First-principles data

With r²SCAN+rVV10, we obtain for an unsupported 6-cation-layer HfO<sub>2</sub> (001) slab cleaved from the tetragonal P42/nmc phase (1 adsorbed HCl per face per 25 Å² surface unit cell, indices based on a 3.6 × 3.6 × 5.2 Å unit cell) (remark: not checked against measurements; the film left that phase as it relaxed, and what it became depends on the search) a mean bond length in cation plane 1 from each surface, averaged over both sides of 2.091 Å, a mean bond length in cation plane 2 from each surface, averaged over both sides of 2.106 Å and a mean bond length in cation plane 3 from each surface, averaged over both sides of 2.107 Å.
Calculations on the reaction Si-O + HCl → Si-Cl + H-O of one molecule with one Si-O bond in densified a-SiO<sub>2</sub> (attack on Si bonded to 4 O, cleaving one 1.65 Å bond to O that bridges 2 Si at 123°, site chosen for low product energy) with r²SCAN+rVV10 (remark: this method missed its lab check on reaction energies; the glass is a bond-switching model) yield an overall reaction energy from the free gas molecule and guest-free glass to the product (negative if downhill) of -0.31 eV.